Calculated properties

| compound | symmetry | case | theory | computed band gap [eV] |
|---|---|---|---|---|
| CsTlCd2Sb2 | P-3m1 | - | N12-SX | 0.0 |
| CClN | I4mm | at 1.5 GPa | r2SCAN+D3(BJ) | 5.4 |
| Y2CoMnCSi2 | Cm | -3% uniaxial strain along [001] | AM05 | 0.0 |
| Ba2TlPCl2 | P-6m2 | -2.25% uniaxial strain along [1-100] | rev-vdW-DF2 | 0.5 |
| Y4LuP5 | I4/m | +3% biaxial strain in the (001) plane | r2SCAN | 0.0 |
| C18H16S2 | P2_1/c | - | SCC-DFTB+LJ (tight binding) | 2.7 |
| ZrMoSiC3 | P3m1 | on the lattice of TiMoSiC3 | SCAN | 0.0 |
| Ag4Au5Zn | P2/m | - | HSEsol | 0.0 |
| ScZrNO2 | I212121 | at 8 GPa | WC | 2.1 |
| GaAlB2As4 | Ima2 | - | PBEsol+D3(BJ) | 0.5 |
| Sc3Pd2Hg | P4/mmm | - | HSE12s | 0.0 |
| Mg2Cd2S3Se | Cmm2 | - | HSE06 | 2.9 |